Sc-Ru-Cu compound Sc₂RuCu (space group Fm3̄m) by PET-OMat-S (machine-learned potential) → formation enthalpy -0.45 eV atom⁻¹